DFT-PBEsol run on triniobium aluminide in P4/mmm, tetragonal finished: elastic constant C33 = 255.9 GPa, elastic constant C44 = 61.04 GPa, Poisson's ratio (Hill average) = 0.331, longitudinal speed of sound in a polycrystal = 5.832 km/s, transverse speed of sound in a polycrystal = 2.933 km/s, elastic Debye temperature = 380.6 K [experiment: Nb3Al (Pm-3n): longitudinal speed of sound 5.76 km/s (polycrystal, 300 K), Debye temperature 290 K]
DFT-r2SCAN run on W3CrO12 in Cm, monoclinic, +1% biaxial strain in the (001) plane finished: volume = 13.8 Å³ per atom
DFT (LDA) run on C12H28NiP2Se4 in P21/c, at 3 GPa (remark: doubtful) finished: hole mass (harmonic mean over directions) = 8.156 m_e
DFT-r2SCAN run on Mg3In2Si3 in Immm, orthorhombic finished: density = 4.061 g/cm³, mean distance to the nearest neighbour = 2.790 Å, lattice constant a = 3.645 Å, lattice constant b = 4.342 Å, lattice constant c = 19.99 Å, mean distance from the Si site to its 12 nearest neighbours = 2.957 Å